Calculated properties

| Formula | Space group | System | Theory | Result |
|---|---|---|---|---|
| In4NP3 | #8 | - | GFN1-xTB (tight binding) | mean atomic volume 24 Å³ per atom |
| cesium cobalt phosphide (CsCo2P2) | #139 | +1.6% uniaxial strain parallel to [001] | r2SCAN | lowest Γ-point phonon frequency excluding acoustic modes (imaginary reported as negative) 69.38 cm-1 |
| BeZn3Te2S2 | #5 | - | PBEsol+D3 | hole effective mass (harmonic mean over directions) 0.323 m₀ |
| BaLaCu2Zn2 intermetallic | #164 | - | BLYP | computed Eg 0.0 eV |